First-principles data

* monoclinic ordered Zr$_{0.5}$Ti$_{0.5}$Te$_{2}$ (No. 10), -1% uniaxial strain along [001]: r²SCAN+D3(BJ) theoretical band-gap energy 0.00 eV
* tetragonal Sn$_{3}$Sb (No. 122): SevenNet-0 (machine-learned potential) (remark: without LO-TO splitting) highest-frequency Γ mode without LO–TO splitting 110 cm-1
* cubic In$_{2}$Pd$_{6}$B (No. 225): rVV10 density of states within about 0.2 eV of the Fermi energy 0.385 states/eV per atom
* 3R-WS2 (R3m), +1% uniaxial strain along [1-100]: HSE06+D3 theoretical minimum direct band gap 2.349 eV, total energy per atom referenced to zero strain 1.019 meV per atom, stress along the uniaxial loading direction (positive for tension) 2.410 GPa; vs measured: unstrained WS2 (3R, R3m): smallest direct gap = 2.06 eV (77 K, A exciton transition energy, exciton binding not added)